DFT results

Compound & Space group & Theory & Remark & Result \\
\hline
Ga$_{4}$PdRhSc$_{2}$ & Amm2 & r²SCAN & - & stiffness coefficient c$_{44}$ 28.6 GPa; stiffness coefficient c$_{55}$ 63.0 GPa; stiffness coefficient c$_{66}$ 80.6 GPa \\
GaIn$_{2}$Sc$_{3}$ & P4/mmm & r²SCAN & metallic, and in good metals electrons carry most of the heat & K/μ 1.87; longitudinal elastic wave velocity (v$_{l}$) 4.75 km/s; v$_{t}$ 2.65 km/s; mean sound velocity v$_{m}$ 2.96 km/s; T$_{D}$ 319 K; minimal lattice thermal conductivity (k$_{min}$) 0.73 W/(m K) \\
Ga$_{9}$ZrY$_{2}$ & P4/mmm & r²SCAN & - & average QTAIM charge of Y 1.47 e; average QTAIM charge of Zr 1.29 e; average QTAIM charge of Ga -0.47 e \\
AlSc$_{2}$Ge$_{2}$ & P4/mbm & r²SCAN & - & reflectance at 450 nm 55 %; reflectance at 550 nm 54 %; reflectance at 633 nm 53 %; reflectance at 650 nm 53 % \\
TlLiO$_{2}$ & I4$_{1}$/amd & r²SCAN & - & V$_{zz}$ at the O nucleus -8.05 ×10²¹ V/m²; EFG asymmetry parameter η at the O site 0.43; magnitude of the O quadrupole coupling constant 4.99 MHz; highest-frequency O NQR line 1.45 MHz \\
Ir$_{6}$RhFe$_{2}$ & P$\bar{1}$ & r²SCAN & - & K$_{0}$ 302 GPa \\
Sc$_{8}$CO$_{3}$S$_{3}$ & R$\bar{3}$m & r²SCAN & - & scandium 3d density of states at the Fermi energy per eV per scandium atom 0.64; carbon 2p density of states at the Fermi energy per eV per carbon atom 0.046; oxygen 2p density of states at the Fermi energy per eV per oxygen atom 0.049; sulfur 3p density of states at the Fermi energy per eV per sulfur atom 0.056 \\
MoN$_{2}$F$_{5}$ & Immm & HSE06 & - & calculated E$_{g}$ 1.98 eV \\
AlCa$_{2}$Ba & P4/mmm & r²SCAN & - & shortest Ca–Al bond length 3.26 angstrom; nearest-neighbour spacing d(Ba–Ba) 3.83 angstrom \\
BaScIn2 & P4/mmm & r²SCAN & - & energy width ΔE of the hyperbolic window 0.00 eV; mean imaginary part of the interband dielectric function from 800 to 2500 nm 17 \\
CsMgN$_{2}$H$_{3}$ & Pnma & HSE06 & - & calculated E$_{g}$ 3.06 eV \\
ZnRh$_{2}$Ca$_{2}$ & C2/c & r²SCAN & - & real permittivity ε′ at 633 nm -0.16; dielectric loss factor ε″ at 633 nm wavelength 17 \\
BiAuPt & F$\bar{4}$3m & r²SCAN & - & CIELAB lightness 78; CIELAB a* -2; b* (CIELAB color) -6; C* 6 \\
Pb$_{2}$AgNaBr$_{6}$ & R3 & HSE06 & - & calculated E$_{g}$ 3.77 eV \\
FeNiRbF$_{6}$ & P312 & r2SCAN+U shifted to the HSE06 gap & - & direct absorption edge (α = 1 μm⁻¹) 4.82 eV; calculated onset energy in excess of the band gap E$_{g}$ 0.44 eV; direct absorption edge (α = 10 μm⁻¹) 4.93 eV; direct contribution to the absorption coefficient at 589 nm 0.00 per μm; η$_{max}$ of an ideal 0.5 μm thick solar cell (direct transitions only) 0.0 % \\
PdIr$_{3}$Zr$_{4}$ & Pm & r²SCAN & - & shortest Zr–Ir bond length 2.63 angstrom; shortest Zr–Pd bond length 2.73 angstrom \\
FeCo5Al6 & Cmmm & r²SCAN & - & mean Bader basin volume V$_{Bader}$ of Fe 18.1 Å³; mean Bader basin volume V$_{Bader}$ of Co 17.7 Å³; mean Bader basin volume V$_{Bader}$ of Al 4.8 Å³ \\
IrRuNiV & Pmmm & r²SCAN & - & shortest Ni–Ir bond length 2.58 angstrom; shortest V–Ru bond length 2.58 angstrom \\
InAu$_{5}$Ag$_{4}$ & P4/mmm & r²SCAN & - & real permittivity ε′ at 633 nm -19; dielectric loss factor ε″ at 633 nm wavelength 5.7 \\
SnPd$_{2}$Ca$_{8}$ & C2/m & r²SCAN & - & formation energy -0.44 eV atom⁻¹ \\
(C$_{6}$H$_{10}$N$_{2}$)Br$_{2}$ & P$\bar{1}$ & r2SCAN+rVV10 & - & effective hole mass 21° away from the [11$\bar{1}$] direction 2.5 m_e; effective hole mass 7° away from the [111] direction 5.5 m_e; effective hole mass 17° away from the [1$\bar{1}$0] direction 7.7 m_e \\
ScY$_{2}$Li$_{3}$S$_{6}$ & C2/m & r2SCAN+SOC & - & valence-band spin-splitting energy 0.00 meV; valence-band spin-splitting coefficient α 0.00 eV Å; spin splitting of the conduction band 0.00 meV; spin-splitting coefficient α$_{CB}$ 0.00 eV Å \\
GaIrTh & P$\bar{6}$2m & r²SCAN & - & bare intraband plasma frequency ħω_p 3.24 eV; smallest principal value of unscreened ħω_p 2.99 eV; lowest plasmon excitation energy 15.21 eV; solar absorptance of an opaque sample 44 %; T$_{vis}$ of a 10 nm film 26 %; energy width ΔE of the hyperbolic window 0.00 eV \\
OsK$_{3}$H$_{7}$ & Fmm2 & r²SCAN & - & ΔE$_{hull}$ 8 meV per atom; atomisation energy per atom 2.81 eV atom⁻¹; ρ 3.48 g cm⁻³; formation energy with SOC -0.347 eV atom⁻¹ \\